r2SCAN with spin–orbit coupling run on Ga2Se5 [No. 87] finished: ratio of electrical conductivity to relaxation time at 900 K without doping = 0.00023 ×10¹⁸ per Ω m s
r2SCAN run on Y4CaS7 [No. 8] (remark: signs depend on the cell's orientation) finished: d13 (SHG) = 3.33 pm/V, d31 (SHG) = 3.04 pm/V, d33 (SHG) = -2.75 pm/V, d12 (SHG) = -1.47 pm/V, d11 (SHG) = 1.18 pm/V, d32 (SHG) = -0.47 pm/V
PBEsol with spin–orbit coupling run on Cu2Pt3Ba [No. 191] finished: phonon energy at 50% accumulation of the 77 K electrical resistivity = 10 meV
r2SCAN with spin–orbit coupling run on Nb7LaO12 [No. 14], free holes (remark: The undoped crystal's own electrons and holes change the coefficient by 10 μV/K or more up to 10¹⁹ per cm³ at 600 K and up to 10²⁰ at 900 K, and the second set's often at heavier doping and lower temperature too. Those values hang on the gap, and on giving electrons and holes the same relaxation time. r2SCAN usually makes a gap too narrow. In the DFT code and without spin-orbit coupling, HSE06 gives these bands a gap of 1.21 eV) finished: thermopower at 600 K for a doping level of 1e+18 cm⁻³ = 251 μV K⁻¹, thermopower at 600 K for a doping level of 1e+19 cm⁻³ = 452 μV K⁻¹, thermopower at 600 K for a doping level of 1e+20 cm⁻³ = 271 μV K⁻¹, thermopower at 600 K for a doping level of 1e+21 cm⁻³ = 79 μV K⁻¹
r2SCAN+rVV10 run on Al2AuCuTe4 [No. 82], 300 K finished: κ_lat = 1.4 W/m·K, monoisotopic lattice thermal conductivity = 1.4 W/m·K, lattice thermal conductivity including grain-boundary scattering (100 nm grains) = 0.85 W/m·K, lattice thermal diffusivity αL = 1.0 mm²/s, CV = 1.38 MJ/(m³ K), heat-capacity-weighted anharmonic phonon linewidth as a percentage of frequency = 3.6
r2SCAN run on ferroelectric strontium bismuth tantalum oxide finished: 1D u_rms(Sr) at 0 K = 0.039 Å, 1D u_rms(Bi) at 0 K = 0.033 Å, 1D u_rms(Ta) at 0 K = 0.027 Å, 1D u_rms(O) at 0 K = 0.059 Å
r2SCAN run on LiGe2N3 [No. 36] finished: phonon-induced slope of Eg(T) at room temperature without thermal expansion = -0.63 meV/K, electron-phonon zero-point renormalization of the band gap (fixed lattice) = -345 meV, electron-phonon renormalization of the band gap at room temperature (fixed lattice) = -442 meV
r2SCAN with spin–orbit coupling run on CuBiSCl2 [No. 63], CB electrons (remark: The undoped crystal's own electrons and holes change the coefficient by 10 μV/K or more up to 10¹⁹ per cm³ at 600 K and up to 10²⁰ at 900 K, and the second set's often at heavier doping and lower temperature too. Those values hang on the gap, and on giving electrons and holes the same relaxation time. r2SCAN usually makes a gap too narrow. HSE06 gives these bands a gap of 1.26 eV) finished: thermopower at 900 K for a doping level of 1e+18 cm⁻³ = -137 μV K⁻¹, thermopower at 900 K for a doping level of 1e+19 cm⁻³ = -174 μV K⁻¹, thermopower at 900 K for a doping level of 1e+20 cm⁻³ = -247 μV K⁻¹, thermopower at 900 K for a doping level of 1e+21 cm⁻³ = -98 μV K⁻¹